First-principles data

According to r²SCAN ΔSCF, Cl on Te's site next to a vacancy of Cd in zinc-blende CdTe (F-43m) (charge -1, atom: Cd with 1 Cl at 2.74 Å and 3 Te at 2.82 Å, 2.7 Å from the defect) (remark: such values missed their lab check, which had only other elements) has a core-level Cd 3d binding-energy shift (relative to the perfect crystal) of 0.07 eV, an initial-state part of the Cd 3d shift (relative to the perfect crystal) of -0.06 eV and a final-state (screening) part of the Cd 3d shift (relative to the perfect crystal) of 0.13 eV.
According to r²SCAN ΔSCF, Cd on Ga's site next to S on N's site in wurtzite GaN (P63mc) (charge 0, atom: Cd with 3 N at 2.14 to 2.15 Å and 1 S at 2.42 Å, part of the defect) (remark: such values missed their lab check, which had only other elements) has a core-level Cd 3d binding-energy shift (relative to Cd on Ga's site at charge -1) of 0.75 eV, an initial-state part of the Cd 3d shift (relative to Cd on Ga's site at charge -1) of 0.86 eV and a final-state (screening) part of the Cd 3d shift (relative to Cd on Ga's site at charge -1) of -0.11 eV.